{"compound": "cubic YGa3", "space_group": "Pm-3m", "system": "in the unit cell of ScGa3", "method": "LAK", "electronic DOS in a window of about ±0.2 eV centered on the Fermi energy [states/eV per atom]": 0.386}
{"compound": "rhombohedral InBP2", "space_group": "R3m", "method": "PBEsol+D3(BJ)", "electronic DOS in a window of about ±0.2 eV centered on the Fermi energy [states/eV per atom]": 0.147}
{"compound": "cubic CuS", "space_group": "F-43m", "method": "GGA-PBE", "electronic DOS in a window of about ±0.2 eV centered on the Fermi energy [states/eV per atom]": 0.863, "mean carrier speed at the Fermi energy [10⁵ m/s]": 4.697, "G_VRH [GPa]": 17.04, "Young's modulus (Voigt–Reuss–Hill average) [GPa]": 47.83, "C11 [GPa]": 95.05, "C12 [GPa]": 76.48}
{"compound": "trigonal Ag2CuSn", "space_group": "P3m1", "method": "WC", "electronic DOS in a window of about ±0.2 eV centered on the Fermi energy [states/eV per atom]": 0.326}
{"compound": "TaMoS4", "system": "sheet", "method": "rev-vdW-DF2", "electronic DOS in a window of about ±0.2 eV centered on the Fermi energy [states/eV per atom]": 0.449}
{"compound": "orthorhombic Cd3PSb", "space_group": "Pmm2", "method": "GGA-PBE", "electronic DOS in a window of about ±0.2 eV centered on the Fermi energy [states/eV per atom]": 0.196}
{"compound": "orthorhombic Ti2VMoN2", "space_group": "Imm2", "system": "+2% [010] uniaxial strain, lateral dimensions fixed", "method": "GGA-PBEsol", "electronic DOS in a window of about ±0.2 eV centered on the Fermi energy [states/eV per atom]": 0.721, "energy relative to the unstrained structure [meV atom⁻¹]": 6.311, "tension-positive uniaxial stress [GPa]": 8.718}
{"compound": "rhombohedral ordered CuCl0.5I0.5", "space_group": "R-3m", "method": "PBEsol+D3(BJ)", "remark": "doubtful", "electronic DOS in a window of about ±0.2 eV centered on the Fermi energy [states/eV per atom]": 0.100}
{"compound": "rock salt NbC", "space_group": "Fm-3m", "method": "GGA-PBEsol", "electronic DOS in a window of about ±0.2 eV centered on the Fermi energy [states/eV per atom]": 0.357, "mean carrier speed at the Fermi energy [10⁵ m/s]": 8.196}
{"compound": "orthorhombic CoNiPAs", "space_group": "Pmm2", "system": "external pressure of 16 GPa", "method": "GGA-PBEsol", "electronic DOS in a window of about ±0.2 eV centered on the Fermi energy [states/eV per atom]": 0.535}
{"compound": "rhombohedral PdCo3GeSi3", "space_group": "R3", "method": "GGA-PBEsol", "electronic DOS in a window of about ±0.2 eV centered on the Fermi energy [states/eV per atom]": 0.441}
{"compound": "tetragonal MgHg2N2", "space_group": "I4/mcm", "method": "RPBE", "electronic DOS in a window of about ±0.2 eV centered on the Fermi energy [states/eV per atom]": 0.758}
{"compound": "hexagonal Eu3PBi", "space_group": "P-6m2", "system": "in the unit cell of Ba3PBi", "method": "r2SCAN meta-GGA", "electronic DOS in a window of about ±0.2 eV centered on the Fermi energy [states/eV per atom]": 0.328, "near-E_F spin polarization [%]": 92.72, "highest spin moment of any atom [μB]": 6.908}
{"compound": "RuPt2NiSi2", "space_group": "R-3m", "system": "at 5 GPa", "method": "optB86b-vdW", "electronic DOS in a window of about ±0.2 eV centered on the Fermi energy [states/eV per atom]": 0.892}
{"compound": "C15 ZrMo2", "space_group": "Fd-3m", "method": "DFT-LDA", "electronic DOS in a window of about ±0.2 eV centered on the Fermi energy [states/eV per atom]": 0.544}
{"compound": "NbSe2", "system": "2D form", "method": "GGA-PBE", "electronic DOS in a window of about ±0.2 eV centered on the Fermi energy [states/eV per atom]": 0.905}